DFT results

PET-OMAD-S (machine-learned potential) predicts that Hf2ZrCN2 (No. 5) (C2 configuration) has a volume of 11.8 Å3/atom.